Crystal  Case  Theory  Remark  Result
Si(001)-2×1 surface without adsorbates  band of the rock of GeH3 bonded to Ge (2 modes per cell) at the reacting site after the step GeH4(g) → GeH3* + H* (at neighbouring atoms of two dimers in one row (bare Ge and bare Ge)), in-plane cell area of 2.4 nm²  r²SCAN+rVV10  the product may have lower forms  harmonic wavenumber (intensity-weighted mean) 457 cm-1; harmonic wavenumber with D in place of H 335 cm-1
alpha-quartz SiO<sub>2</sub>  silicon self-interstitial (Si<sub>i</sub>), charge +2, C1 symmetry, local vibrational mode: the 3rd highest of 3 found about its light atoms, mostly of atoms other than the defect's Si, in a phonon gap  r2SCAN  its lab check passed, but had no case like this; further local modes may be missing  harmonic wavenumber 928 cm-1; harmonic wavenumber (¹⁸O in place of ¹⁶O at an O 2.00 Å from the defect's Si) 898 cm-1